Simulation summary

reaction RuCp2(g) + chd(g) → Ru(s) + C6H6(g) + 2 CpH(g), chd: 1,3-cyclohexadiene / CCSD(T) with measured sublimation enthalpies / reaction enthalpy at 298 K: 0.27 eV
[WO$_2$(C$_3$H$_2$O$_4$)(OH)(H$_2$O)]⁻ in aqueous solution, distorted octahedral, singlet, ligand bound by 2 carboxyl O; ligand, in any protonation state: malonate / ωB97M-V/SMD//B3LYP-D4 with no outer waters / lowest Wiberg bond order from W to the ligand's carboxyl O: 0.36 / highest Wiberg bond order from W to the ligand's carboxyl O: 0.52 / lowest Wiberg bond order from W to oxo: 1.65 / highest Wiberg bond order from W to oxo: 1.67 / Wiberg bond order from W to hydroxide: 0.80 / Wiberg bond order from W to water: 0.18
amorphous Al2O3 with 7.2 OH per nm², P atom (bonded to 3 H, and to Al of the surface) of intact adsorbed PH3, coverage 0.90 per nm² / r2SCAN on r2SCAN+rVV10 geometries (remark: one small patch, and a learned potential made the glass; the surface is metastable, as it has a lower form) / Bader charge of P (ground state): 1.42 e / Bader charge of P (with the core hole, counting its charge): 0.29 e / adsorbate's gain of Bader electrons with the core hole (which overstates the charge transfer): 0.14
perovskite-type SrTiO$_3$, (111) thin film, +3% in-plane biaxial strain, Cc symmetry / r2SCAN+rVV10 (remark: not checked against measurements) / strain energy relative to the stress-free cell: 105.4 meV per formula unit / mean in-plane stress (positive if tensile): 8.9 GPa
tetragonal polymorph of Hf$_{0.5}$Zr$_{0.5}$O$_2$ (P42/nmc) with silicon replacing 6.25% of the host cations, epitaxially strained to the (001) plane of the polar phase at -1% biaxial strain, in its own lowest-energy orientation, single Hf$_{15}$Zr$_{15}$Si$_2$O$_{64}$ SQS / r2SCAN+rVV10 (remark: not checked against measurements; the tetragonal cell is distorted, and is tetragonal only on average) / mean optical permittivity: 4.78
hydrogen interstitial (H_i) in amorphous In-Zn oxide with In:Zn = 1:2, Fermi energy at E$_C$, chemical potential set by ½H$_2$ / HSE06 (relaxed in HSE06) (remark: a learned potential made the glass; not checked against measurements) / standard deviation over sites of the formation energy (charge +1): 0.22 eV
the gas-phase reaction MoO2(NEt2)2 → MoO2(NEt2) + NEt2 / PBE0-D3(BJ) (remark: not checked against measurements) / bond dissociation enthalpy at 298 K: 318.8 kJ/mol / reaction entropy at 298 K and 1 bar: 211 J/(mol K)
vitreous TiO$_2$, one H2O molecule, lowest-energy solute site in one amorphous cell, centred 2.39 Å from the nearest atom of the solute-free host, minimum solute–host separation r(H–O) = 1.56 Å / r2SCAN on r2SCAN+rVV10 geometries (remark: not checked against measurements; a learned potential made the glass; for the intact gas, which may also react with the glass) / solution energy (from the free gas, negative if bound): -0.51 eV
an isolated pair of neutral Ar and Mn atoms, lowest electronic state found, classical scattering by the repulsive part of the potential, by centre-of-mass energy / scalar-relativistic ωB97M-V (remark: not checked against measurements) / momentum-transfer cross section (at 100 eV): 3.24 Å² / momentum-transfer cross section (at 300 eV): 1.85 Å² / momentum-transfer cross section (at 1000 eV): 0.947 Å² / momentum-transfer cross section (at 3000 eV): 0.442 Å²
diamond cubic silicon [Fd$\bar{3}$m], substitutional barium dopant ($\mathrm{Ba_{Si}}$) / DD-RSH-CAM / distance from the Ba atom to its nearest neighbour, Si (charge +1): 2.86 Å / displacement of the Ba atom from the lattice site (charge +1): 1.19 Å / distance from the Ba atom to its nearest neighbour, Si (charge 0): 2.87 Å / displacement of the Ba atom from the lattice site (charge 0): 1.20 Å / distance from the Ba atom to its nearest neighbour, Si (charge -1): 3.00 Å / displacement of the Ba atom from the lattice site (charge -1): 1.20 Å
reaction Rh(EtCp)(chd)* → Rh(EtCp)* + chd* on Rh(211), chd: 1,3-cyclohexadiene / rev-vdW-DF2 (remark: this method missed its lab check; DFT didn't follow the whole path) / activation barrier from the adsorbed reactant: 0.13 eV / energy of the transition state relative to the gas-phase reactant: -3.49 eV
electron-attachment-induced fragmentation of vapor-phase AlH(PH$_3$) into Al(PH$_3$)⁻ and neutral H / r2SCAN-D4//ωB97X-D3(BJ) (remark: not checked against measurements) / thermochemical threshold energy at 0 K: 2.14 eV
pristine Pt(111), one impact of a neutral 6.8 eV Xe atom, θ$_i$ = 45° from the normal, impact parameters b$_1$ = 0.92 Å and b$_2$ = 1.05 Å (both top-layer Pt), T$_s$ = 0 K / r2SCAN molecular dynamics (remark: not checked against measurements; one trajectory, not a mean) / kinetic energy of the reflected Xe: 3.37 eV / share of its energy that the reflected Xe keeps: 49.5 % / exit angle of the reflected Xe (from the normal): 47 degrees / scattering angle of the reflected Xe (from its incident direction): 88 degrees
monoclinic ZrO2 [P21/c], Pd on Zr's site, charge 0, atom: O with 1 Pd at 1.96 Å and 2 Zr at 2.09 to 2.12 Å, 2.0 Å from the defect / r2SCAN / Bader charge of O (ground state): -1.07 e / change in the Bader charge of O (from the perfect crystal): 0.23 e
gas-phase protolysis Si(CH3)3(N(CH3)2) + HI → SiI(CH3)3 + HN(CH3)2 / transition-state theory with Eckart tunneling on ωB97M-V//ωB97X-D3(BJ) (remark: this method missed its lab check on rates; overstated, as the saddle lies below the reactants) / log10 of the rate constant in cm³ molecule⁻¹ s⁻¹ (100 °C, high-pressure limit): -16.8 / log10 of the rate constant in cm³ molecule⁻¹ s⁻¹ (200 °C, high-pressure limit): -16.3 / log10 of the rate constant in cm³ molecule⁻¹ s⁻¹ (300 °C, high-pressure limit): -16.0 / log10 of the rate constant in cm³ molecule⁻¹ s⁻¹ (400 °C, high-pressure limit): -15.7
isolated system of one neutral oxygen atom and one neutral ruthenium atom, spin-polarized (unrestricted), lowest state found / scalar-relativistic r2SCAN / expectation value of S² (0.15 Å apart): 2.05 / expectation value of S² (0.2 Å apart): 2.00 / expectation value of S² (0.25 Å apart): 2.00 / expectation value of S² (0.3 Å apart): 2.00 / expectation value of S² (0.35 Å apart): 2.00 / expectation value of S² (0.4 Å apart): 2.01